First-principles data

When Fe4(PO4)3 in Cc is calculated with r2SCAN+U, the electron effective mass me* along the c direction is 28 m_e. When C10H8O4N6 in P-1 is calculated with r2SCAN+rVV10, the electron effective mass in a direction tilted 12 degrees from the a axis is 1.0 m_e and the me* at 19° from the (010) plane normal is 4.9 m_e.